Simulation summary

compound & space group & functional & result \\
\hline
MnRh₁₄Pt & P4/mmm & DFT-r2SCAN & cell volume per atom 14 Å³/atom \\
Rb3NbF8 & P63mc & DFT-r2SCAN & density-of-states mass of conduction electrons 49 mₑ; N_c at 300 K 8.7e+21 cm^-3; energy distance from the lowest conduction band to the next 0.00 eV; m_h 6.7 mₑ; hole DOS mass m_dh 12 mₑ; VB effective density of states at 300 K 1e+21 cm^-3 \\